Formula & Space group & System & Functional & Result \\
\hline
Ga4Al3P7 & Imm2 & Sn substituting for Ga (site 1 of 2), 1 in 8 & r2SCAN & unit-cell parameter a 3.885 angstrom; b-axis length 27.16 angstrom; c-axis length 5.506 angstrom; mean dopant–neighbour distance over the 4 closest atoms 2.551 angstrom; change in cell volume per atom 1.761 % \\
tetragonal Ti₂Pd₂InBi & I-42d & - & r2SCAN & unit-cell parameter a 6.242 angstrom; c-axis length 12.53 angstrom; density 8.600 g/cc; avg. NN distance rNN 2.667 angstrom; minimum nearest-neighbour distance 2.648 angstrom \\
monoclinic SrTa₂V₂O₁₁ & Cm & rhenium substitutional on tantalum (Re_Ta) (site 2 of 2), 1 in 4 & r2SCAN & unit-cell parameter a 9.502 angstrom; b-axis length 5.533 angstrom; c-axis length 9.513 angstrom; mean dopant–neighbour distance over the 6 closest atoms 1.927 angstrom; change in cell volume per atom -0.707 % \\
Hf3Ge2 & P4/mbm & Cd substituting for Ge, 1 in 12 & r2SCAN & unit-cell parameter a 7.175 angstrom; c-axis length 3.684 angstrom; mean dopant–neighbour distance over the 9 closest atoms 2.856 angstrom; change in cell volume per atom 1.153 % \\